## tetragonal CsAuBr3 perovskite (I4/mmm)
r²SCAN, of the electrons alone, at long wavelengths results
Δn: 1.960
refraction index: 3.480

## ScNaSe2 (#156)
r²SCAN, of the electrons alone, at long wavelengths results
Δn: 0.510
refraction index: 2.384

## BaZnOS (Cmcm)
r²SCAN, of the electrons alone results
Δn: 0.164
refraction index: 2.188

## TlBaI3 (P4/nmm)
r²SCAN, of the electrons alone results
Δn: 0.068
refraction index: 2.092

## LaBrCl2 (P21/m)
r²SCAN, of the electrons alone results
Δn: 0.109
refraction index: 1.957

## CsSbO(OH)4 (I222)
HSE06, of the electrons alone, at long wavelengths results
Δn: 0.042
refraction index: 1.676

## defect chalcopyrite mercury selenogallate (#82)
r²SCAN, of the electrons alone, at long wavelengths results
Δn: 0.062
refraction index: 2.760

## LiLaS2 (P3m1)
r²SCAN, of the electrons alone, at long wavelengths results
Δn: 0.292
refraction index: 2.152

## HfNI (Pmmn)
r²SCAN, of the electrons alone results
Δn: 0.482
refraction index: 2.357

## Ba2B3S6Br (#155)
HSE06, of the electrons alone, at long wavelengths results
Δn: 0.338
refraction index: 1.855

## Al2BeTe4 (#82)
r²SCAN, of the electrons alone, at long wavelengths results
Δn: 0.002
refraction index: 2.687

## NaLaO3H2 (#2)
HSE06, of the electrons alone, at long wavelengths results
Δn: 0.098
refraction index: 1.727

## CaV2O6 (calcium metavanadate) (#12)
r²SCAN, of the electrons alone, at long wavelengths results
Δn: 0.240
refraction index: 1.981

## CsSnS3 (P-1)
r²SCAN, of the electrons alone results
Δn: 0.414
refraction index: 2.164

## BiTlGe2Se6 (#1)
r²SCAN, of the electrons alone results
Δn: 0.425
refraction index: 2.926

## TlBiI4O12 (#18)
r²SCAN, of the electrons alone, at long wavelengths results
Δn: 0.027
refraction index: 2.182

## PbICl (lead chloroiodide) (#62)
r²SCAN, of the electrons alone, at long wavelengths results
Δn: 0.122
refraction index: 2.574

## Sn2AgNaTe3 (#160)
r²SCAN, of the electrons alone, at long wavelengths results
Δn: 0.891
refraction index: 4.420

## KNaNb2O6 (R3)
r²SCAN, of the electrons alone, at long wavelengths results
Δn: 0.081
refraction index: 2.216
observed: Na0.5K0.5NbO3 (alloy, Amm2): refractive index = 2.247 (film, at 670 nm, in the basal plane, 298 K, waveguide refractometry)

## c-sodium tetraselenophosphate
r²SCAN, of the electrons alone, at long wavelengths results
Δn: 0.000
refraction index: 2.196

## MoNaO3F (#11)
HSE06, of the electrons alone, at long wavelengths results
Δn: 0.278
refraction index: 1.719

## Ba2BiSbO6 (R-3)
HSE06, of the electrons alone, at long wavelengths results
Δn: 0.029
refraction index: 2.150

## AcOBr (P4/nmm)
r²SCAN, of the electrons alone, at long wavelengths results
Δn: 0.032
refraction index: 2.029

## In2C3N6 (#12)
r²SCAN, of the electrons alone, at long wavelengths results
Δn: 0.659
refraction index: 1.956

## AlTlNa2Te4 (#121)
r²SCAN, of the electrons alone results
Δn: 0.563
refraction index: 3.075

## wurtzite cadmium(II) selenide (#186)
r²SCAN, of the electrons alone, at long wavelengths results
Δn: 0.017
refraction index: 2.522
observed: size of the birefringence = 0.0195 (single crystal, at 2600 nm), refractive index = 2.64

## Na3YF6 (Fm-3m)
r²SCAN, of the electrons alone, at long wavelengths results
Δn: 0.000
refraction index: 1.369

## cubic perovskite barium metasilicate
HSE06, of the electrons alone, at long wavelengths results
Δn: 0.000
refraction index: 2.030
observed: BaSiO3 (P212121): refractive index = 1.67

## MgCa5P4 (#62)
r²SCAN, of the electrons alone, at long wavelengths results
Δn: 0.012
refraction index: 2.698

## BeRbF3 (#221)
HSE06, of the electrons alone, at long wavelengths results
Δn: 0.000
refraction index: 1.540
observed: BeRbF3 (phase not stated): refractive index = 1.338 (at 589 nm)

## Ca3P2 (tricalcium diphosphide) (#62)
r²SCAN, of the electrons alone, at long wavelengths results
Δn: 0.036
refraction index: 2.728

## TaPbF7 (#11)
HSE06, of the electrons alone, at long wavelengths results
Δn: 0.032
refraction index: 1.627